Computed values

When a Xe atom (bonded to Ta of the surface) of reacted XeF2 (split into Xe (on Ta) and 2 × F (on Ta)) on bare cubic TaN(100), distorted (coverage 0.65 per nm²) is calculated with PBEsol ΔSCF on r2SCAN+rVV10 geometries (remark: its lab check passed, but had no case like this; the thin slab distorts; the surface is metastable, as it has a lower form; the slab is probably too thin, so it may be 0.4 eV off; other products may be lower), the Xe 3d5/2 core-level binding energy relative to E_F (calibrated against one experimental peak) is 671.18 eV.
When a Xe atom (no bond to the surface) of reacted XeF2 (split into Xe (with no bond to the surface), F (on Si) and CH3F (with CH3 from the slab, with no bond to the surface)) on silylated SiO₂ (α-cristobalite, (101) face) with 2.4 –OSi(CH₃)₃ and 2.4 residual OH per nm² (coverage 0.61 per nm²) is calculated with HSE06 ΔSCF on r2SCAN+rVV10 geometries (remark: its lab check passed, but had no case like this; one of several forms of this termination; other products may be lower), the Xe 3d5/2 core-level binding energy (CLBE, from the surface's pre-adsorption vacuum level, aligned to one measured peak) is 675.18 eV.
When a Xe atom (no bond to the surface) of reacted XeF2 (split into Xe (with no bond to the surface) and 2 × F (on Ge)) on bare Ge(100) p(2×2) surface with tilted dimers (coverage 0.78 per nm²) is calculated with PBEsol ΔSCF on r2SCAN+rVV10 geometries (remark: its lab check passed, but had no case like this; other products may be lower), the Xe 3d5/2 core-level binding energy (CLBE, from the surface's pre-adsorption vacuum level, aligned to one measured peak) is 675.07 eV.
When a Xe atom (bonded to Ir of the surface) of reacted XeF2 (split into Xe (on Ir) and 2 × F (on Ir)) on Ir(111) (clean surface) (coverage 0.98 per nm²) is calculated with RPBE ΔSCF on r2SCAN+rVV10 geometries (remark: its lab check passed, but had no case like this; other products may be lower), the Xe 3d5/2 core-level binding energy relative to E_F (calibrated against one experimental peak) is 669.16 eV.
When a Xe atom (no bond to the surface) of reacted XeF2 (split into Xe (with no bond to the surface) and 2 × F (on Zr)) on hydroxylated (1̄11) face of monoclinic-phase ZrO₂ bearing 4.5 bridging OH groups per square nanometer (coverage 0.75 per nm²) is calculated with r2SCAN ΔSCF on r2SCAN+rVV10 geometries (remark: its lab check passed, but had no case like this; other products may be lower), the Xe 3d5/2 core-level binding energy (CLBE, from the surface's pre-adsorption vacuum level, aligned to one measured peak) is 675.11 eV.
When a Xe atom (bonded to Mo of the surface) of reacted XeF2 (split into Xe (on Mo) and 2 × F (on Mo)) on Mo(110) (clean surface) (coverage 0.89 per nm²) is calculated with r2SCAN ΔSCF on r2SCAN+rVV10 geometries (remark: its lab check passed, but had no case like this; other products may be lower), the Xe 3d5/2 core-level binding energy relative to E_F (calibrated against one experimental peak) is 670.60 eV.